{"compound": "Y6As5", "space_group": "C2/m", "method": "r²SCAN+rVV10", "ρ × λ (worst axis) [×10⁻¹⁶ Ω m²]": 46.3}
{"compound": "monoclinic CFe2GeSc2Si", "space_group": "Cm", "method": "DFT (r2SCAN)", "ρ × λ (worst axis) [×10⁻¹⁶ Ω m²]": 42.0}